DFT results

According to r2SCAN+rVV10, the band of the symmetric Hf-Cl stretch of Cl bonded to Hf (mixed with the skeletal bend at Hf bonded to three Cl and three O; one mode per cell) at the reacting site after the step Ta-O-H* + HfCl4 → Ta-O-HfCl3* + HCl (earlier: TaCl5 binds at O-H and loses Cl as HCl, then H2O replaces the grafted group's Cl with OH, releasing HCl (four times)) on α-cristobalite SiO₂(101) with a single-silanol density of 4.9 nm⁻² (1.6 nm² cell) (remark: the product may have lower forms) has a mean length of the bonds involved in the stretch of 2.390 Å and a Cartesian interatomic force constant along the bond of 9.8 eV/Å².

At the HSE06 hybrid DFT level, substitutional Sc on the Hf site complexed with substitutional Sc on the Hf site in m-hafnium dioxide (charge -1, spin 1/2, about C1 symmetry, nucleus: Sc with 7 O at 2.06 to 2.26 Å, part of the defect, 2.14 Å from the atom with the most spin) (remark: transition-metal guests' couplings missed their lab check; this charge is never the stable one) shows a smallest-magnitude principal value of the ⁴⁵Sc hyperfine tensor of -13.3 MHz, a scandium-45 principal hyperfine parameter of second-largest magnitude of -14.3 MHz, a principal ⁴⁵Sc hyperfine coupling constant (largest in magnitude) of -14.8 MHz and a ⁴⁵Sc hyperfine A_iso (core-polarization term) of 1.66 MHz.